DFT results

Task: estimate the DFT (r2SCAN) result for the 11 non-hydroxyl O atoms (those within 4 Å of the defect) at interstitial H (charge -1; as a hydroxyl; nearest metals Ga at 2.4 Å, Ga at 2.5 Å, Zn at 2.5 Å, Ga at 2.6 Å and In at 2.7 Å) in amorphous InGaZnO4 (cooled at 3 K/ps) (remark: not checked against measurements; a learned potential made the glass; metals trap two of the electrons, and in HSE06 such forms are almost never as stable as charge +1; includes a lasting rearrangement of the glass; without the cell's charged background, about 0.2 eV higher per unit of positive charge).
Answer: mean initial-state O 1s binding-energy shift (relative to the same atoms without the defect) -0.06 eV